When SrRuSn2 (Cmcm) is calculated with DFT-r2SCAN, the E_form is -0.41 eV per atom.
We ran DFT-HSE06 on MgIn2Se2S2 (Imma) and found that its calculated smallest direct gap is 1.17 eV.